Simulation summary

Formula  Space group  Case  Functional  Remark  Result
tetragonal Zn2SSe  I-42d  -  MACE-MPA-0 (machine-learned potential)  -  ΔEf -0.8 eV atom⁻¹
monoclinic HfS2Br2  C2/m  two-dimensional crystal, 1 layer  rev-vdW-DF2  -  ionisation energy 6.3 eV
trigonal Pt2Ti2Se5Te3  P3m1  -  r2SCAN+D3(BJ)  -  near-Fermi-level density of states (DOS, window half-width ≈ 0.4 eV) 0.408 states/eV per atom; near-EF spin polarization 13.86 %; largest atomic spin magnetic moment 0.188 μB
tetragonal Ga6AuAgTi8  I4/mmm  -  DFT-r2SCAN  -  near-Fermi-level density of states (DOS, window half-width ≈ 0.4 eV) 0.754 states/eV per atom; alloy formation enthalpy from the P4/mmm parent compounds Ti4AuGa3 and Ti4AgGa3 -5.441 meV per atom
tetragonal YTe2(100) surface  P4/nmm  11.0 Å film  optPBE-vdW  -  vacuum work function 5.5 eV
PtSnS2Se2  -  two-dimensional crystal  DFT-HSE06  doubtful  ionisation energy 6.0 eV
tetragonal Al3NiPtRh  P4mm  Pb_Al defect (next to 5 Al, 4 Ni and 4 Pt), 1 in 12  DFT-r2SCAN  -  near-Fermi-level density of states (DOS, window half-width ≈ 0.4 eV) 0.358 states/eV per atom
trigonal Zn4Pd2Pt3(0001) surface  P-3m1  8.0 Å film  DFT-HSE06  doubtful  vacuum work function 4.9 eV